DFT results

(110)-oriented Mg2CuAl surface [No. 99], 4.2 Å thick film by r2SCAN → specific surface energy 0.9 J/m^2
Mg3Al2SiO8 [No. 8] by HSE06+BSE → BSE refractive index at 589 nm 1.801
LaCrAs2 [No. 166] by WC → computed E_gap 0.0 eV
MgCdS2 [No. 115], lithium-for-magnesium substitution (LiMg), 1/8 substitution by r2SCAN → lattice constant a 4.055 angstrom, lattice parameter c 11.61 angstrom, mean distance between the dopant and its 4 nearest neighbours 2.448 angstrom, relative change in volume per atom -0.578 %
InAl2AsSb2 [No. 44], silicon-for-aluminum substitution (SiAl), 1/18 substitution by HSE06 → computed max. energy gap near E_F 1.098 eV, computed E_gap (HOMO-LUMO) 0.000 eV
(100)-oriented MnFeCoNi surface [No. 119], 6.9 Å thick film by r2SCAN → D(E) averaged from about 0.2 eV below to about 0.2 eV above E_F 0.876 states/eV per atom, spin polarization near E_F -65.30 %, largest local spin magnetic moment μ_spin 3.929 μ_B
Ag4Cu [No. 15] by HSE06 → D(E) averaged from about 0.2 eV below to about 0.2 eV above E_F 0.216 states/eV per atom
stannite-type CZTS, ruthenium-for-zinc substitution (RuZn), 1/5 substitution by r2SCAN → computed max. energy gap near E_F 0.275 eV, computed E_gap (HOMO-LUMO) 0.000 eV
Pd5CuSn2 [No. 55], neutral copper vacancy (VCu), calculated in a cell of 32 atoms by r2SCAN+SOC → D(E) averaged from about 0.4 eV below to about 0.4 eV above E_F 0.329 states/eV per atom
RhPd4Ni4, (100) film, about 8 Å thick (on the ordered crystal's own axes), with Pt for the outermost Ni by r2SCAN (remark: doubtful) → E_vac − E_F 5.0 eV
CsSnF2Br [Cm], neutral Sn vacancy, 35-atom cell by HSE06 → computed max. energy gap near E_F 3.605 eV, computed E_gap (HOMO-LUMO) 3.605 eV
Zn3Al4Ga [No. 166] by HISS → computed E_gap 0.0 eV
post-perovskite magnesium metagermanate, titanium-for-magnesium substitution (TiMg), 1/6 substitution by PBEsol (remark: doubtful: the moment doesn't fit the electron count, so bands are partly filled on this k-mesh) → total spin magnetic moment of the cell 1.395 μ_B, largest local spin magnetic moment μ_spin 0.957 μ_B
Zr2CuS4 [No. 141] by GFN1-xTB (tight binding) → D(E) averaged from about 0.4 eV below to about 0.4 eV above E_F 1.757 states/eV per atom
Mn2Ni4Zn3 [C2/m], (001) surface, 14.7 Å film by AM05 → D(E) averaged from about 0.2 eV below to about 0.2 eV above E_F 0.612 states/eV per atom, spin polarization near E_F -8.56 %, largest local spin magnetic moment μ_spin 3.005 μ_B
Li2TlAsSe4 [I-42m] by MS-PBEl → formation energy from the elements -0.6 eV per atom
Ti3WNi2 [P4/mmm] by PET-OMat-S (machine-learned potential) → modulus of rigidity (Hill average) 50.93 GPa, VRH Young's modulus 137.9 GPa, elastic stiffness constant C11 219.6 GPa, elastic stiffness constant C12 162.3 GPa, elastic stiffness constant C13 107.2 GPa, elastic stiffness constant C33 227.8 GPa
(010)-oriented NaAuSe2 surface [No. 14], 12.5 Å thick film by HSE12s+SOC (remark: doubtful: it includes the strain energy of another functional's geometry) → specific surface energy 0.7 J/m^2
Ca3Pt4Ga2 [C2/m], (010) surface, 8.5 Å film by WC → D(E) averaged from about 0.2 eV below to about 0.2 eV above E_F 0.506 states/eV per atom
ferrous pyrophosphate [No. 12], neutral oxygen vacancy (VO) (site 1 of 3), calculated in a cell of 33 atoms by mBEEF → total spin magnetic moment of the cell 24 μ_B, largest local spin magnetic moment μ_spin 3.736 μ_B
(110)-oriented L21 TiCo2Al surface, 8.1 Å thick film by LDA → net spin moment 0.0 μB per atom
Ti5Se4 [No. 87] by MS-PBEl → D(E) averaged from about 0.2 eV below to about 0.2 eV above E_F 0.716 states/eV per atom
(10-10)-oriented V2Mo3Cr4 surface [No. 164], 10.9 Å thick film by PBEsol → D(E) averaged from about 0.2 eV below to about 0.2 eV above E_F 0.777 states/eV per atom
Mg4HfSnO8 [No. 216] by HSE06 → computed max. energy gap near E_F 4.447 eV, computed E_gap (HOMO-LUMO) 4.447 eV